Hole carriers in La3NS3 (Pnma, orthorhombic) was studied in r²SCAN + SOC, where its Seebeck coefficient at 600 K (doping 1e+18 per cm³) equals 722 μV/K, its Seebeck coefficient at 600 K (doping 1e+19 per cm³) equals 524 μV/K, its Seebeck coefficient at 600 K (doping 1e+20 per cm³) equals 327 μV/K and its Seebeck coefficient at 600 K (doping 1e+21 per cm³) equals 145 μV/K.
Within r²SCAN + SOC, hole carriers in Rh2Se3 (Pbcn, orthorhombic) (remark: The undoped crystal's own electrons and holes change the coefficient by 10 μV/K or more up to 10²⁰ per cm³ at 300 K, up to 10²⁰ at 600 K and up to 10²¹ at 900 K, and the second set's often at heavier doping and lower temperature too. Those values, of which some even have their sign reversed, hang on the overlap, and on giving electrons and holes the same relaxation time. r2SCAN can close a real gap. HSE06 gives these bands a gap of 0.20 eV) is found to have a Seebeck coefficient at 600 K (doping 1e+18 per cm³) of -8 μV/K, a Seebeck coefficient at 600 K (doping 1e+19 per cm³) of -6 μV/K, a Seebeck coefficient at 600 K (doping 1e+20 per cm³) of 16 μV/K and a Seebeck coefficient at 600 K (doping 1e+21 per cm³) of 90 μV/K.